{"compound": "reaction CoCp(CO)2* → Co(CO)2* + (Cp)* on Co/Si-terminated CoSi(100) precovered with 2.6 N(CH3)2 per nm²", "system": "surface cell area 1.56 nm²", "method": "rev-vdW-DF2", "remark": "this method missed its lab check on clean surfaces' barriers; no saddle, and the path may rise further", "maximum energy along the proposed reaction path, relative to the gas-phase reactant [eV]": -1.78}
{"compound": "dissociation of adsorbed CH₂C(C)CH₂ into adsorbed CH₂CC and CH₂ on the Al-terminated NiAl(100) surface", "method": "harmonic transition-state theory on RPBE//rev-vdW-DF2", "log10 k_f(200 °C) in s⁻¹": -5.1, "log10 k_f(300 °C) in s⁻¹": -1.8, "log10 k_f(400 °C) in s⁻¹": 0.6, "log10 of the reverse rate constant in s⁻¹ at 300 °C, per site at unit coverages": -1.4}